First-principles data

| crystal | space group | theory | formation energy [eV/atom] |
|---|---|---|---|
| Mg$_3$S$_2$F$_2$ | R$\bar{3}$m, rhombohedral | DFT-PBE | -1.95 |
| NpAsTe | I4/mmm, tetragonal | r²SCAN+rVV10 | -1.13 |